| Formula | Case | Functional | Remark | Force on the AlF group directed back towards the surface at 9.66 fs [eV/Å] | Force on the AlF group directed back towards the surface at 23.48 fs [eV/Å] | Force on the AlF group directed back towards the surface at 39.44 fs [eV/Å] | Force on the AlF group directed back towards the surface at 59.3 fs [eV/Å] | Force on the AlF group directed back towards the surface at 77.01 fs [eV/Å] | Force on the AlF group directed back towards the surface at 106.74 fs [eV/Å] |
|---|---|---|---|---|---|---|---|---|---|
| fluorinated α-Al2O3(0001), with 15.3 bridging F per nm² | recoil ejection of AlF from the surface, kick along the outward normal to the group AlF as a whole with ligands that it shared with its neighbours, which has 3 Al-O, 2 Al-F and 1 F-Al bonds to the surface and whose Al lies 0.84 Å below the highest atom, 1.37 nm² cell at 0 K, one trajectory after a recoil of 7.416 eV | r²SCAN molecular dynamics | may be off, as the trajectory didn't conserve energy well | 5.70 | 2.99 | 1.86 | -0.43 | 1.91 | -1.19 |